Computed values

r2SCAN meta-GGA run on Au3 Li1 in Pm-3m finished: incompressibility = 115 GPa
SevenNet-l3i5 (machine-learned potential) run on ordered Al0.75In0.25P in P-43m, +1% biaxial strain parallel to (001) finished: volume per atom = 22.4 Å³/atom
MS2 run on Bi1 Sb1 in Fm-3m (remark: doubtful) finished: average DOS within approximately ±0.2 eV of the Fermi level = 0.246 states/eV per atom
GGA-PBEsol run on Ag1 K1 O4 Sc2 in C2/m, +3% [100] uniaxial strain, lateral dimensions fixed finished: calculated bandgap = 2.23 eV
PBE+D3(BJ) run on ordered Ge0.5Si0.5S2 in I-4 (remark: doubtful: it includes the strain energy of another functional's geometry) finished: formation energy per atom = -0.59 eV/atom
PET-MAD-S 1.6 (machine-learned potential) run on ordered AlAs0.5Sb0.5 in R3m finished: volume per atom = 26.1 Å³/atom
SevenNet-0 (machine-learned potential) run on fcc Ga finished: relative energy E_rel (reference: Cmce structure) = 20.27 meV/atom
PET-OMAD-S (machine-learned potential) run on ordered W0.5Mo0.5N in P-3m1 (remark: without LO-TO splitting) finished: highest optical phonon frequency at Γ = 629 cm^-1